Computed values

rev-vdW-DF2//r²SCAN+rVV10 run on SiOCH model surface of methylated a-SiO2 (2.8 Si-CH3/nm², 1.4 OH/nm²), reaction C8H18O3P* + H* → OctPO3H2 at a full inhibitor layer of octylphosphonic acid (bound by OctPO3H2 + OH* → PC8H18O3* + H2O; 0.7 per nm²), A = 1.45 nm² per cell (remark: r2SCAN+rVV10 missed its lab check on layers' densities and losses; crowded by its periodic images; one patch of a glass that a learned potential made; the products lie above the transition state; the saddle may be that of another motion; the slab may have a lower form) finished: activation barrier = 0.86 eV